Calculated properties

O interstitial in amorphous In-Zn-O (In:Zn = 1:3), at a site where it rests at charge 0 as a peroxide ion, with O bonded to Zn at 2.07 Å, In at 2.28 Å, In at 2.41 Å, and O bonded to Zn at 2.05 Å, Zn at 2.10 Å, In at 2.22 Å, Fermi level at the conduction band minimum, against ½O2 by DFT-r2SCAN (remark: a learned potential made the glass; not checked against measurements, and a related check on crystals missed; one site in one model; includes a lasting rearrangement of the glass) → formation energy at charge 0 0.58 eV
[Fe(H3SiO4)(OH)(H2O)4]⁺(aq), octahedral, sextet, ligand bound by 1 O, protonated at O ×3; ligand, in any protonation state: silicate by ωB97M-V/SMD//B3LYP-D4 with no outer waters → HOMO energy -10.665 eV, energy of the lowest unoccupied molecular orbital (which may be diffuse) -0.895 eV, Gibbs energy of solvation in a continuum solvent -358.9 kJ/mol, μ about the COM 12.67 D
atomic F adsorbed on Si-terminated C54-TiSi2(111) precovered with 17.6 Si per nm², 1.36 nm² cell by optB88-vdW//rev-vdW-DF2 (remark: the same calculation in rev-vdW-DF2 missed its lab check on clean surfaces; the surface itself rearranges; the layer rearranges into a lower form than its reference; the layer has a lower arrangement that the search missed; the search may have missed a lower arrangement of the layer) → energy of adsorption (negative = exothermic) -5.76 eV, change in E_ads with respect to the pristine surface (positive = less strongly bound) -0.75 eV
H-transfer step from adsorbed CH2CHC(O)CHCHC to the Rh(211) surface, CH2CHC(O)CHCHC* → CH2CHC(O)CHCC* + H* by RPBE//rev-vdW-DF2 (remark: not checked against measurements) → reaction energy with each species adsorbed separately 0.15 eV
α-Al2O3, As_Al, charge +1, spin 1/2, about C3 symmetry, nucleus: Al with 6 O at 1.83 to 1.98 Å, 3.53 Å from the atom with the most spin, mean of 3 alike by DFT-HSE06 (remark: this charge is never the stable one; the isotropic part lacks core polarization) → isotropic component of the aluminum-27 hyperfine interaction 1.24 MHz, axial hyperfine coupling constant b of ²⁷Al with A∥ = a + 2b 0.77 MHz
amorphous SiO2 surface with an OH density of 4.1 nm⁻², reaction O-H* + HfCp2Me2 → O-Hf(C5H5)2Me* + CH4 (HfCp2Me2 = bis(cyclopentadienyl)dimethylhafnium) at a full inhibitor layer of trimethoxy(propyl)silane (bound by Si(nPr)(OMe)3 + H* → SiC5H13O2* + CH4O; 2.8 per nm²), less one molecule per cell,, 1.45 nm² supercell, gas pressure 10 Pa by transition-state theory on ωB97M-V//r2SCAN+rVV10 (remark: not checked against measurements; one patch of a glass that a learned potential made; the slab has a lower form; with estimated vibrations) → log10 of the net rate per site in s⁻¹ at 150 °C, for this reaction in the absence of competing ones -3.5, log10 of the net rate per site in s⁻¹ at 250 °C, for this reaction in the absence of competing ones -3.4, log10 of the net rate per site in s⁻¹ at 350 °C, for this reaction in the absence of competing ones -3.3
reaction cyclo[C(CH3)(NCH3)N(CH3)Si]* → SiN(C(CH3)(NCH3))(CH3)* on Ir(111) by harmonic transition-state theory on optB88-vdW//rev-vdW-DF2 (remark: the same calculation in rev-vdW-DF2 missed its lab check on barriers) → lg(k_fwd/s⁻¹) at 200 °C 8.7, lg(k_fwd/s⁻¹) at 300 °C 9.4, lg(k_fwd/s⁻¹) at 400 °C 9.9, common logarithm of the rate constant of the back reaction in s⁻¹ at 300 °C 6.6
gaseous GeF2(NH2), name: amidodifluorogermanium by binary-encounter-Bethe (BEB) theory on Hartree-Fock orbitals with an ωB97M-V threshold (remark: not checked against measurements) → kiz (Maxwellian, Te = 2 eV) 9.3e-17 m³/s, kiz (Maxwellian, Te = 3 eV) 7.9e-16 m³/s, kiz (Maxwellian, Te = 5 eV) 5.8e-15 m³/s, kiz (Maxwellian, Te = 10 eV) 3.6e-14 m³/s
Ni2H (space group P-3m1) by optB88-vdW//rev-vdW-DF2 (remark: not checked against measurements) → harmonic-phonon reaction free energy for formation from solid Ni and H2 gas (200 °C, 1 bar) 0.113 eV atom⁻¹, harmonic-phonon reaction free energy for formation from solid Ni and H2 gas (300 °C, 1 bar) 0.133 eV atom⁻¹, harmonic-phonon reaction free energy for formation from solid Ni and H2 gas (400 °C, 1 bar) 0.152 eV atom⁻¹
baddeleyite (ZrO2), interstitial Ru (Ru_i) diffusion, path: the lowest for long-range travel within one plane, charge +1 by DFT-HSE06 (remark: a rival form or path lies close; the supercell may bias an open shell's anisotropy; not checked against measurements) → biaxial strain sensitivity of the activation energy for migration, (001) plane, tension positive -66 meV/%, slope of the hopping barrier versus tensile strain for uniaxial loading along [100] 92 meV/%
the aqueous cleavage of the Si-Ge bond of Si(GeH3)(OH)2-GeH3 (a cluster model of SiGe) by HF with HCl, 3 further explicit waters, etchant at 1 mol/L, its parts already together, associative path by LC-ωPBE-D3(BJ)/SMD//B3LYP-D4 (remark: this method missed its lab check; the change with temperature is unreliable; ωB97M-V's barriers for Ge and SiGe are far above those from measured etch rates) → log10 of the per-bond transition state theory rate in s⁻¹ at 80 °C with 1 M preformed etchant complex -2.6
LaF3(0001) facet, ligand transfer F* + Al(CH3)3 → CH3* + AlF(CH3)2, which hands CH3 to a top La atom (originally bonded to 9 F), 1.33 nm^2 surface supercell by HSE06-D3(BJ)//r2SCAN+rVV10 (remark: r2SCAN+rVV10 missed its lab check on barriers; a higher saddle may lie on the way; a lower path may exist; the ligand ends on another atom) → overall energy barrier, desorption included (largest energy rise from any state to any later state) 2.44 eV
reaction [In(H2PO4)(H2O)5]²⁺ + H2PO4⁻ ⇌ [In(H2PO4)2(H2O)4]⁺ + H2O in aqueous solution, ligand, in any protonation state: phosphate by PBE0-D3(BJ)/SMD//B3LYP-D4 with 12 explicit outer waters (remark: the same calculation in ωB97M-V/SMD missed its lab check; the method's mean absolute error on like measurements is 2.2 log units) → log10 of the complex formation constant at 25 °C 1.8
gaseous RuCpCl, name: chloro(cyclopentadienyl)ruthenium by ωB97X-D3(BJ) → E_ZPE 2.359 eV
aqueous-phase H3O⁺-mediated hydrolysis of the P–O linkage in phosphosilicate glass modeled as the PO(OH)2-OPO(OH)2 cluster, plus 3 explicit H2O, etchant conc. 1 M, proceeding associatively by LC-ωPBE-D3(BJ)/SMD//B3LYP-D4 (remark: this method missed its lab check; probably too high, as the hydronium must stay beside the bond) → reactant-complex free energy at 25 °C, referenced to the free reactants -9.3 kJ/mol, Gibbs energy of the addition intermediate at 25 °C measured from the isolated reactants 73.2 kJ/mol, free energy at 25 °C of the transition state TS2 for P–O cleavage with 3-fold H transfer relative to the reactants at infinite separation 73.6 kJ/mol, Gibbs free energy of the product complex relative to the separated reactants at 25 °C -22.4 kJ/mol
formation of [Ni(C6H15NO3)(H2O)2]²⁺ from [Ni(H2O)6]²⁺ and C6H15NO3 with release of 4 H2O in aqueous solution, ligand, in any protonation state: triethanolamine by LC-ωPBE-D3(BJ)/SMD//B3LYP-D4 with no outer waters (remark: the same calculation in ωB97M-V/SMD missed its lab check; the method's mean absolute error on like measurements is 8.8 log units) → log10 of the complex formation constant at 25 °C 14.4
decomposition of surface-bound Al(CH3)2F to surface-bound Al(CH3)F and CH3 on aluminum-terminated Al3Ta(110) by harmonic transition-state theory on optB88-vdW//rev-vdW-DF2 (remark: the same calculation in rev-vdW-DF2 missed its lab check on barriers; the saddle has no imaginary mode on a rigid slab) → lg(k_fwd/s⁻¹) at 200 °C 8.3, lg(k_fwd/s⁻¹) at 300 °C 9.1, lg(k_fwd/s⁻¹) at 400 °C 9.8, log10 of the reverse rate constant in s⁻¹ at 300 °C, per site at unit coverages 9.6, log10 of the probability of reaction per surface impingement from the gas at 300 °C 0.0
RuAl (space group Pm-3m), strained along the (100) plane normal, no lateral cell relaxation by DFT-r2SCAN (remark: run without spin, though a magnetic state lies lower at the highest stress; past the first instability in r2SCAN) → σ_true (tension, ε = 18%) 35.5 GPa, σ_true (tension, ε = 21%) 37.8 GPa, σ_true (tension, ε = 24%) 38.1 GPa, σ_true (tension, ε = 27%) 37.6 GPa, σ_true (tension, ε = 30%) 37.1 GPa
B11 TiAu, DFT-r2SCAN optimised crystal structure by DFT-HSE06 → ρ₀λ product along a (constant mean free path approximation) 11.0 ×10⁻¹⁶ Ω m², product of bulk resistivity and electron mean free path for current along c, with constant mean free path 29.3 ×10⁻¹⁶ Ω m², resistivity × mean free path (constant MFP, based on direction-averaged conductivity) 13.9 ×10⁻¹⁶ Ω m²
Si(100)-(2×1):H with one H per dimer atom, reaction MoO2Br2 → MoOBr2(H)* + O* (in which its Mo-O bond parts, with what it took from the surface in brackets), 1.18 nm² supercell, gas pressure 10 Pa by transition-state theory on HSE06-D3(BJ)//r2SCAN+rVV10 (remark: r2SCAN+rVV10 missed its lab check on sticking probabilities) → Arrhenius activation energy Ea with the adsorbed state as initial state, T = 250 °C 0.93 eV, log10(k/s⁻¹) from the adsorbed state at 250 °C 2.9, log kb (base 10, backward reaction, s⁻¹) at 250 °C -7.6, log10 of the reactive sticking coefficient at 250 °C -8.2
InGaZnO4 (space group P2/m), (N_O + V_O) complex, ordered cation sublattice, sites O(2 Ga + 2 Zn, d̄ = 2.03 Å) and O(3 In + 1 Zn, d̄ = 2.12 Å), M = 1 μB at q = +2 and 0 μB at q = +1, metastable state for q = +1 by DFT-HSE06 (remark: the pair isn't bound at some charges; such barriers missed their lab check, and real ones can be far lower) → classical barrier for electron capture at charge state +2 (configuration-coordinate diagram) 0.06 eV, Marcus barrier height for electron trapping at the defect with charge +2 0.05 eV, classical thermal barrier for hole capture from the 1D configuration-coordinate model, starting charge state +1 0.05 eV, Marcus activation energy for hole capture by the defect in charge state +1 0.04 eV
C_i near the SiO2/4H-SiC(11-20) interface, 0.9 Å into the 4H-SiC from interface 1, bonded to 1 C + 2 Si at charge +2, bonded to 1 C + 3 Si at charge -2 by TASK (remark: one site in one model; one charge is only metastable; the defect moves or rebonds away from this site; the same calculation in HSE06 missed its lab check) → thermodynamic transition level ε(+2/+1) relative to the 4H-SiC valence band maximum -0.28 eV
Au on Mo's site in free-standing monolayer 2H-MoSe2 by dielectric-dependent range-separated hybrid r2SCAN → favoured charge state q for EF in the middle of the gap 0.00 e, q_max (stable charge states) 1 e, most negative thermodynamically stable charge -1 e
one Ti-for-Si substitution 4.4 Å deep in tetragonal MoSi2(112) with Si termination by rev-vdW-DF2 (remark: this method missed its lab check on pure metals) → E_sub (Ti replacing Si, solid Ti and Si as references) 0.57 eV
H-covered Ge(001)-2×1, with one P atom as the first atom's partner in its dimer, reaction H* + H* → H2(g) (recombinative desorption) at neighbouring atoms of two dimers in one row (Ge-H and Ge-H), no hydrogen adsorbed on phosphorus, 2.56 nm^2 supercell by transition-state theory on r2SCAN+rVV10 (remark: this method missed its lab check on barriers) → lg(k/s⁻¹) at 300 °C -0.6, lg(k/s⁻¹) at 400 °C 1.4, lg(k/s⁻¹) at 500 °C 3.0
amorphous Ga2O3, O atom (neighbours Ga at 1.83 Å (which has 3 O), Ga at 1.88 Å (5 O), Ga at 1.98 Å (5 O); 2.91 Å from the defect) at an O vacancy (charge +1; the missing O was bonded to 3 Ga; nearest metals Ga at 1.9 Å, Ga at 2.3 Å, Ga at 2.5 Å, Ga at 2.7 Å and Ga at 2.9 Å) by LAK on r2SCAN geometries (remark: a learned potential made the glass; the structure isn't a minimum in HSE06; this form is never the stable one in HSE06) → Ns↑ − Ns↓ in the atom's PAW sphere 0.005 electrons, on-site p spin magnetisation within the PAW radius 0.064 electrons
reaction MoO(acac)2* → Mo(acac)2* + O* on Mo(321), acac: acetylacetonate by optB88-vdW//rev-vdW-DF2 (remark: the same calculation in rev-vdW-DF2 missed its lab check) → intrinsic activation energy of the surface step, from the adsorbed reactant 0.44 eV
gas-phase dissociative electron attachment e⁻ + iPrCp → C5H4⁻ (SMILES [C]1C=CC=C1) + iPr, parent molecule: isopropylcyclopentadienyl radical by ωB97M-V//ωB97X-D3(BJ) (remark: not checked against measurements) → Eth (thermochemical, 0 K) 2.65 eV
a free-standing (101) film of 6 cation layers cut from rutile (P42/mnm) TiO2, 2×1 cell, with 2 × (O replaced by NH) on each face per 50 Å² cell by LDA on r2SCAN+rVV10 geometries (remark: not checked against measurements; these methods wrongly put other TiO2 phases below rutile) → energy relative to the bulk rutile (P42/mnm) phase and free NH3 and H2O at 0 K 409.0 meV per cation
the aqueous cleavage of the Si-Si bond of SiH2(SiH3)-SiH3 (a cluster model of silicon) by F⁻, 1 further explicit water, etchant at 1 mol/L, associative path by r2SCAN-D4/SMD//B3LYP-D4 (remark: this method missed its lab check; no saddle was found, so a constrained structure stands in for it; with so few waters the separated reactants lie too high, so the etchant seems too reactive) → Gibbs free energy of TS3 (Si-O bond formation) relative to the separated reactants at 25 °C 64.6 kJ/mol
the gas-phase dissociative ionization e⁻ + Bi(NMe2)3 → Bi(NMe2)2⁺ + NMe2 + 2 e⁻ by ωB97M-V//ωB97X-D3(BJ) (remark: not checked against measurements) → Eth (thermochemical, 0 K) 8.14 eV
gaseous WF5(OH), name: pentafluoro(hydroxo)tungsten by ωB97X-D3(BJ) → r(W-F) (center to ligand) 1.846 Å, tungsten–oxygen distance 1.832 Å, θ_min(F–W–F) 87 °, largest ∠F–W–F 179 °, minimum F-W-O angle 89 °, maximum F-W-O angle 175 °